formula  case  theory  remark  energy difference ΔE relative to the bulk tetragonal rutile (P42/mnm) phase [meV per cation]
a free-standing (112) film of 2 cation layers cut from anatase (I41/amd) TiO2  bare  r²SCAN on r²SCAN+rVV10 geometries  not checked against measurements; the film left that phase as it relaxed, and what it became depends on the search; these methods wrongly put other TiO2 phases below rutile  621.3